Cr3Si-type Nb$_3$Pt
functional: DFT-r2SCAN
averaged Nb self-IFC: 148 N/m
averaged Pt self-IFC: 125 N/m